Simulation summary

Be2Cd2SeTe3 (Amm2, #38) / DFT (PBEsol) (remark: doubtful) / orientationally averaged electronic relative permittivity ε_r,∞ 8.111 / average κ_L at room temperature 6.811 W/mK / isotopically pure lattice thermal conductivity κ_pure at room temperature, averaged over x, y and z 7.045 W/mK / polarization-averaged long-wavelength refractive index 2.848
ZnAlBSe4 (I-4, #82) / r2SCAN+D4 / orientationally averaged electronic relative permittivity ε_r,∞ 6.101 / polarization-averaged long-wavelength refractive index 2.470 / n_e − n_o 0.018